Calculations on Pb4Hf2ZrSnO12 (Amm2) with DFT-r2SCAN (remark: doubtful: the cell and its end members may not have kept one structure) yield a mixing energy relative to Pb2HfZrO6 and Pb2HfSnO6 in the Pmm2 structure of -6.142 meV per atom.